Calculated properties

crystal  system  functional  remark  total binding energy of the two coadsorbed reactants relative to the free molecules and surface (negative if bound) [eV]
NH$_2$/NH-terminated a-Si$_3$N$_4$ (4.3 NH$_2$ nm⁻², 4.3 NH nm⁻²)  etch step (*N)2(*NH)SiF + HF(g) + H2O(g) → (*N)2SiF2 + *NH2 + H2O(g) (HF breaking the Si-N back bond (to *NH), with H2O as the proton's relay), fourfold-coordinated Si, initially 1.61 Å from F and 1.70/1.78/1.82 Å from its N neighbors, 1.70 Å bond dissociates, 1.16 nm² simulation cell  rev-vdW-DF2//r2SCAN+rVV10  not checked against measurements; one patch of a glass that a learned potential made; one site of one small amorphous model; the surface is metastable, as it has a lower form  -1.60